First-principles data

Ba2 O6 Re1 Tm1 (space group Fm-3m)
functional: DFT (r2SCAN)
highest pure quadrupole resonance frequency of oxygen: 0.472 MHz

Ca1 Co6 Y12 (space group Im-3)
functional: DFT (r2SCAN)
highest pure quadrupole resonance frequency of cobalt: 7.46 MHz

Cu3 La1 Ni4 O12 (space group Im-3)
functional: r²SCAN+U
highest pure quadrupole resonance frequency of oxygen: 2.64 MHz

F6 Ga1 Li1 Ra1 (space group P312)
functional: DFT (r2SCAN)
highest pure quadrupole resonance frequency of gallium: 0.991 MHz
main component V_zz of the EFG tensor at F: 7.81 ×10²¹ V/m²
EFG asymmetry (F): 0.06